{"compound": "orthorhombic PbCd₃Se₂Te₂", "space_group": "Amm2", "system": "(010) surface, 15.1 Å film", "method": "r²SCAN", "IP [eV]": 5.4}